Simulation summary

- Fe3Ni5 (Cmmm), substitutional copper on the iron site (Cu_Fe) (next to 4 Fe and 8 Ni), 1 in 12: r2SCAN lattice constant a 7.021 Å, lattice constant b 7.103 Å, lattice constant c 3.534 Å, mean distance from the doped site to its 12 nearest neighbours 2.503 Å, change in volume per atom -0.043 %
- ordered In0.75Ga0.25Sb (Amm2): PBEsol formation energy 0.00 eV per atom
- NiCu4Al2 (Cm), (010) slab, 5.4 Å film: r2SCAN work function 4.41 eV
- GeHfO3 (R3m): r2SCAN volume 14.1 Å³ per atom
- La3Pt7Ag2 (C2/m), neutral lanthanum monovacancy (V_La) (20-fold site), 36-atom cell, from the pure elements: SevenNet-0 (machine-learned potential) formation energy 2.79 eV
- PtSnS (Pca21): MS0 computed smallest direct gap 0.933 eV
- K5PdO2I (P4/mmm), substitutional barium on the potassium site (Ba_K) (14-fold site), 1 in 20: r2SCAN (remark: doubtful) substitution energy -0.62 eV
- As2Se3 (P-3m1), sheet, 1 layer: GLLB-SC mean electron effective mass 0.12 electron masses